First-principles data

Cu2Au2InSb (#44) | DFT-r2SCAN | density of states within about 0.4 eV of the Fermi level 0.278 states/eV per atom
purple plague (AuAl2) (#225), Ni atom occupying an Au lattice site, 1/8 substitution | DFT-r2SCAN | density of states within about 0.4 eV of the Fermi level 0.301 states/eV per atom
Zr6VSb2 (#157), Si atom occupying a Sb lattice site, 1/6 substitution | MS-PBEl | density of states within about 0.4 eV of the Fermi level 0.868 states/eV per atom
Ni2AlO4 (#141), neutral B interstitial, supercell of 28 atoms | DFT-PBEsol | density of states within about 0.4 eV of the Fermi level 0.399 states/eV per atom | spin polarisation near the Fermi level 12.69 % | net spin moment of the cell 15.29 μB | largest spin moment on one atom 1.538 μB